DFT results

a-SiO2 terminated by OH at an areal density of 4.1 nm⁻², band of the twist of CH2 bonded to C and N (mixed with the twist of CH2 bonded to two C; rock of CH2 bonded to C and N; the lower in wavenumber of 2 such; one mode per cell) at the reacting site after the step O-H* + SiMe3(NC4H8) → O-SiMe2(NC4H8)* + CH4, 1.5 nm² cell by r2SCAN+rVV10 (remark: not checked against measurements; one small patch, and a learned potential made the glass; the product may have lower forms) => infrared intensity (per cell, field normal to the surface) 0.2 km/mol
beta-Si3N4 in P63/m, Mg on Si's site next to Mg on Si's site, in its lowest form at each charge by r2SCAN meta-GGA (remark: the pair may not be bound; not checked against measurements) => relaxation volume (charge -3, Fermi level at the valence band top) 20.3 Å³, relaxation volume (charge -3, Fermi level at the conduction band bottom) 13.3 Å³
CuCl dissociation (CuCl* → Cu* + Cl*) on Al-terminated θ-CuAl2(001) carrying 5.5 preadsorbed Cu per square nanometre, 1.46 nm² cell by harmonic transition-state theory on RPBE//rev-vdW-DF2 (remark: an adsorbed state may be short-lived; the layer has a lower arrangement that the search missed; the surface itself rearranges; the layer rearranges into a lower form than its reference; a lower path, on which other bonds change too, may exist) => log10 of the forward rate constant in s⁻¹ (200 °C) 10.2, log10 of the forward rate constant in s⁻¹ (300 °C) 10.6, log10 of the forward rate constant in s⁻¹ (400 °C) 10.9
SiO2-covered Si(001) (model #3), O atom (bonded to 2 Si at 1.62 to 1.63 Å with an angle of 146°; 2.3 Å from the defect's centre; 4.5 Å into the amorphous SiO2 from the interface) at an O vacancy (charge 0; 5.6 Å into the amorphous SiO2 from the interface) in a stack by HSE06 ΔSCF (remark: atoms' shifts narrowly missed their lab check; one small model of the interface) => core-level O 1s binding-energy shift (relative to the same atom without the defect) -0.08 eV
the reaction Ru(acac)3* → Ru(acac)2* + acac* on Ru(0001) precovered with 5.7 CO per nm², 1.59 nm² cell, acac: acetylacetonate by harmonic transition-state theory on RPBE//rev-vdW-DF2 (remark: the path may rise further; any barrier to entering the layer is left out; only an estimate, as no saddle converged; may be too fast, as any rise to the separated fragments isn't counted) => log10 of the reaction probability per collision from the gas (300 °C, if the layer doesn't block it) -47.1
amorphous oxide with a metal composition of In:Ga:Zn = 1:1:2, Zn atom (neighbours O at 1.92, 1.94 and 2.07 Å; H at 1.62 Å; nearest metal Zn at 2.73 Å; 1.62 Å from the defect) at an O vacancy holding one H (charge -1; as H on metal; the missing O was bonded to 1 In, 1 Ga and 2 Zn; nearest metals In at 2.0 Å, Zn at 2.0 Å, Zn at 2.1 Å, Ga at 2.2 Å and Zn at 3.4 Å) by r2SCAN ΔSCF (remark: not checked against measurements; a learned potential made the glass; metals trap two of the electrons, and in HSE06 such forms are almost never as stable as charge +1; without the cell's charged background, about 0.2 eV higher per unit of positive charge) => core-level Zn 2p binding-energy shift (relative to its element's mean in the defect-free film) 0.23 eV
A-lanthana, vanadium at the La position, net spin 1 μB at charge +1 and 2 μB at charge 0 by HSE06 + one-dimensional multiphonon theory (remark: the host also self-traps holes; from an extrapolated curve; such values missed their lab check badly, and real capture can be far faster) => direct multiphonon capture cross-section at 300 K (hole capture at charge 0) 1.5e-20 cm², direct multiphonon capture cross-section at 150 K (hole capture at charge 0) 9.3e-22 cm², direct multiphonon capture cross-section at 450 K (hole capture at charge 0) 1.7e-19 cm², direct multiphonon capture coefficient at 300 K (hole capture at charge 0) 1.1e-13 cm³/s, activation energy of the capture cross-section near 300 K (hole capture at charge 0) 0.15 eV
attack of H2O2 on the oxidized zirconium nitride surface model ZrF3-NHZr(OH)3 in water that cleaves Zr–N and leaves O–O intact, 3 further explicit waters, etchant at 1 mol/L, a path on which the metal first binds the new group by ωB97M-V/SMD//B3LYP-D4 (remark: this method missed its lab check; the change with temperature is unreliable; the metal has fewer neighbors than in many solids, so may react far more easily than its film; the metal may hold too few waters; ωB97M-V's barriers on metals are below measured ones; forms with a further bridge, which can be much lower, were left out) => Gibbs energy barrier at 80 °C (largest rise from the reactants or any minimum reached first) 69.2 kJ/mol, log10 of the Eyring rate per bond in s⁻¹ (80 °C, 1 mol/L of etchant) 2.6
reaction 1/2 [Cu(Me-amd)]2(g) + 5/2 H2O2(g) → Cu(s) + CH3NC(CH3)NCO(g) + 4 H2O(g), Me-amd: N,N'-dimethylacetamidinate by r2SCAN+rVV10//rev-vdW-DF2 (remark: this method missed its lab check, putting depositions too far uphill) => electronic reaction energy -7.65 eV, reaction free energy with each gas at 1 bar (200 °C) -9.25 eV, reaction free energy with each gas at 1 bar (300 °C) -9.56 eV, reaction free energy with each gas at 1 bar (400 °C) -9.86 eV
a-Si2N2O slab carrying 1.7 NH2, 3.4 OH and 3.4 NH per nm² of surface, etch step (*N)(*O)2Si(NH2) + HCl(g) → (*O)2SiCl(NH2) + *NH (HCl breaking the Si-N back bond), at the Si that starts bonded to O at 1.63, O at 1.64, N at 1.71 and N at 1.72 Å, whose 1.72 Å bond breaks, 1.18 nm² cell by HSE06-D3(BJ)//r2SCAN+rVV10 (remark: its edge-sharing tetrahedra may be unusually reactive; one patch of a glass that a learned potential made; one site of one small amorphous model; the surface is metastable, as it has a lower form) => theoretical gap of the thin slab with its surface states (with the products adsorbed) 5.22 eV
Al in Fm-3m, S migration by the interstitial mechanism by PBEsol + harmonic transition-state theory on rescaled r2SCAN geometries and vibrations (remark: not checked against measurements; the barrier differs much at the rougher settings that chose the path; most of the impurity would be trapped at vacancies, so a measured diffusivity would be lower) => log10 of the diffusivity in m²/s (100 °C) -11.6, log10 of the diffusivity in m²/s (400 °C) -9.3, log10 of the diffusivity in m²/s (800 °C) -8.2, activation energy of diffusion (Arrhenius slope at 400 °C) 0.39 eV, log10 of the diffusion prefactor D0 in m²/s (400 °C) -6.3
hydroxylated beta-Ga2O3 (010) surface with 5.8 terminal and 5.8 bridging OH groups per square nanometre, reaction O-H* + O-Ga(NMe2)2* → (O)2Ga(NMe2)* + HNMe2 (later ligand exchange; following O-H* + Ga(NMe2)3 → O-Ga(NMe2)2* + HNMe2; the grafted Ga is bonded to one O and one OH of the surface), 1.37 nm² cell by r2SCAN+rVV10 (remark: not checked against measurements) => reaction energy (to the separated products, at the best site found) 0.87 eV
layered hexagonal (held flat) AlN with Zn on 8.33% of the cation sites and Ge on 8.33% of the cation sites, stress-free, one quasi-random Al40Zn4Ge4N48 cell by HSE06 on r2SCAN+rVV10 geometries (remark: not checked against measurements) => energy relative to the wurtzite phase 267.2 meV per formula unit
amorphous In-Ga-Zn oxide (In:Ga:Zn = 2:3:1), Ga atom (bonded to 5 O; 3.20 Å from the defect) at interstitial H (charge -1; as a hydroxyl; nearest metals Ga at 2.4 Å, Zn at 2.6 Å, In at 2.8 Å, Ga at 3.0 Å and Ga at 3.1 Å) by LAK on r2SCAN geometries (remark: such values missed their lab check; a learned potential made the glass; metals trap two of the electrons, and in HSE06 such forms are almost never as stable as charge +1; includes a lasting rearrangement of the glass) => quadrupole coupling C_Q of ⁷¹Ga 18.5 MHz
H:InP(001)-2×2, reaction SiH4(g) + H* → SiH3* + H2(g) (exchange with a surface group; the molecule's H atom bonds to the surface group's H atom, and the rest of the molecule stays on the surface) at a surface P atom, one H on each dimer, 1.39 nm² cell by transition-state theory on rev-vdW-DF2//r2SCAN+rVV10 (remark: not checked against measurements) => log10 of the rate of crossing the barrier in s⁻¹ (from the gas at 1 Torr, per free site, 400 °C) -4.2, log10 of the rate of crossing the barrier in s⁻¹ (from the gas at 1 Torr, per free site, 550 °C) -2.7, log10 of the rate of crossing the barrier in s⁻¹ (from the gas at 1 Torr, per free site, 700 °C) -1.6, log10 of the rate constant of crossing the barrier in s⁻¹ (from the adsorbed state, 400 °C) 2.9, log10 of the rate constant of crossing the barrier in s⁻¹ (from the adsorbed state, 550 °C) 4.6
initially bare (110)-oriented rutile GeO2 after a surface uptake of 1.9 × 10¹⁴ HF/cm², reaction HF(g) → HF(surface, split or whole), 1.07 nm² cell by (RPA+rSE)@PBEsol//r2SCAN+rVV10 (remark: not checked against measurements; sensitive to the slab's thickness) => mean reaction energy (from zero up to this coverage) -1.74 eV